Calculations on the gas-phase dissociative electron attachment e⁻ + Rh(NMe2) → Rh⁻ + NMe2 with CCSD(T)//ωB97X-D3(BJ) (remark: not checked against measurements; an atom's spin-orbit lowering may be too small) yield a 0 K thermochemical threshold energy of 1.12 eV. With ωB97M-V//ωB97X-D3(BJ), we obtain for the gas-phase ion-pair formation e⁻ + MeNH2 → CH2NH2⁺ + H⁻ + e⁻ (parent molecule: methylamine) (remark: not checked against measurements) a 0 K thermochemical threshold energy of 9.37 eV. With PBE0-D3(BJ)//ωB97X-D3(BJ), we obtain for the gas-phase dissociative electron attachment e⁻ + MeOH → CH3⁻ + OH (parent molecule: methanol) (remark: not checked against measurements) a 0 K thermochemical threshold energy of 3.88 eV. Calculations on the gas-phase dissociative electron attachment e⁻ + V(OMe) → V + OCH3⁻ with r2SCAN-D4//ωB97X-D3(BJ) (remark: not checked against measurements; a ground state's spin is unsure) yield a 0 K thermochemical threshold energy of 2.98 eV. With PBE0-D3(BJ)//ωB97X-D3(BJ), we obtain for the gas-phase EI fragmentation pathway RuCl3(NH2) + e⁻ → RuCl2(NH2) + Cl⁺ + 2e⁻ (remark: not checked against measurements) a 0 K thermochemical threshold energy of 15.63 eV. With ωB97M-V//ωB97X-D3(BJ), we obtain for the gas-phase ion-pair formation e⁻ + InMe(NH3) → In(NH3)⁺ + CH3⁻ + e⁻ (remark: not checked against measurements) a 0 K thermochemical threshold energy of 7.16 eV. With CCSD(T)//ωB97X-D3(BJ), we obtain for the gas-phase EI fragmentation pathway CFI + e⁻ → CF + I⁺ + 2e⁻ a 0 K thermochemical threshold energy of 12.16 eV. With B2GP-PLYP-D3(BJ)//ωB97X-D3(BJ), we obtain for the gas-phase dissociative electron attachment e⁻ + HfBr(NMe2) → HfBr⁻ + NMe2 (remark: not checked against measurements; the spin-orbit correction may lower a closed shell slightly too much) a 0 K thermochemical threshold energy of 3.69 eV. Calculations on the gas-phase dissociative electron attachment e⁻ + MoF2(NH2) → MoF(NH2) + F⁻ with r2SCAN-D4//ωB97X-D3(BJ) (remark: not checked against measurements) yield a 0 K thermochemical threshold energy of 2.25 eV. Calculations on the gas-phase dissociative electron attachment e⁻ + SiEt2Cl2 → SiEtCl2⁻ + C2H5 with PBE0-D3(BJ)//ωB97X-D3(BJ) (remark: not checked against measurements) yield a 0 K thermochemical threshold energy of 1.58 eV. Calculations on the gas-phase dissociative ionization e⁻ + MoCp(CO)3 → MoCp(CO)2⁺ + CO + 2 e⁻ with ωB97M-V//ωB97X-D3(BJ) (remark: not checked against measurements; far from the other functionals; a ground state's spin is unsure) yield a 0 K thermochemical threshold energy of 8.71 eV. Calculations on the gas-phase ion-pair formation e⁻ + c-C3F6 → C3F5⁺ (SMILES F[C]1C(F)(F)C1(F)F) (rearranged) + F⁻ + e⁻ (parent molecule: hexafluorocyclopropane) with r2SCAN-D4//ωB97X-D3(BJ) (remark: not checked against measurements) yield a 0 K thermochemical threshold energy of 8.00 eV. With PBE0-D3(BJ)//ωB97X-D3(BJ), we obtain for the reaction ScCl2(SH)(g) + e⁻ → ScCl(SH)(g) + Cl⁻(g) (remark: not checked against measurements) a 0 K thermochemical threshold energy of 1.63 eV. With PBE0-D3(BJ)//ωB97X-D3(BJ), we obtain for the process e⁻ + Ru(C4H6)(CO)2 → Ru(C4H6)(CO)⁻ + CO (DEA, gas phase) (ligand: butadiene) (remark: not checked against measurements) a 0 K thermochemical threshold energy of 1.06 eV. Calculations on the gas-phase dissociative ionization e⁻ + Mo(iPrCp)2H2 → Mo(iPrCp)2H⁺ (rearranged) + H + 2 e⁻ with ωB97M-V//ωB97X-D3(BJ) (remark: not checked against measurements; a ground state's spin is unsure) yield a 0 K thermochemical threshold energy of 8.58 eV. Calculations on dissociative electron attachment to gas-phase NbOBr yielding NbBr⁻ + O with CCSD(T)//ωB97X-D3(BJ) (remark: not checked against measurements; some of this molecule's thresholds have a large triples correction; a ground state's spin is unsure) yield a 0 K thermochemical threshold energy of 6.50 eV.